Computed values

| formula | space group | functional | remark | heat of formation [eV/atom] |
|---|---|---|---|---|
| ordered Zn1.5Cd0.5BiPN4 | P1 | vdW-DF-cx | doubtful: it includes the strain energy of another functional's geometry | -0.25 |